Task: estimate the PBE result for the NiAs-type TiAs (11$\bar{2}$0) surface (5.4 Å thin film).
Answer: density of states within about 0.4 eV of the Fermi level 0.807 states/eV per atom

Task: estimate the r²SCAN+rVV10 result for MnSi$_{2}$ in I4/mcm.
Answer: density of states within about 0.4 eV of the Fermi level 0.524 states/eV per atom

Q: What does PBEsol give for Cu substituting for Ni (next to 4 Mn and 8 Ni) in Mn2PtNi5 in P4/mmm (20% Cu)?
A: The density of states within about 0.4 eV of the Fermi level is 0.913 states/eV per atom, the spin polarisation near the Fermi level is 21.16 %, the net spin moment of the cell is 8.743 μB and the largest spin moment on one atom is 3.281 μB.

Task: estimate the PBEsol result for Co$_{3}$Ni$_{2}$Si$_{10}$ in C2/m.
Answer: density of states within about 0.4 eV of the Fermi level 0.221 states/eV per atom

Q: What does LDA give for CuSn$_{5}$O$_{6}$ in P4mm?
A: The density of states within about 0.4 eV of the Fermi level is 0.141 states/eV per atom.

Q: What does PBEsol give for the neutral tin self-interstitial (Sn$_{i}$) in AgSn$_{2}$ in Fm$\bar{3}$m (24-atom supercell)?
A: The density of states within about 0.4 eV of the Fermi level is 0.433 states/eV per atom.

Q: What does PBE give for bcc Cr (remark: doubtful)?
A: The density of states within about 0.4 eV of the Fermi level is 0.765 states/eV per atom, the Drude plasma energy (mean over directions) is 7.016 eV and the resistivity times mean free path, ρλ (mean over directions) is 6.001 10⁻¹⁶ Ω m².

Q: What does LDA give for a lanthanum-on-strontium substitution (La$_{Sr}$) in SrPd$_{2}$Ge$_{2}$ in I4/mmm (1 of 5 replaced)?
A: The density of states within about 0.4 eV of the Fermi level is 0.571 states/eV per atom.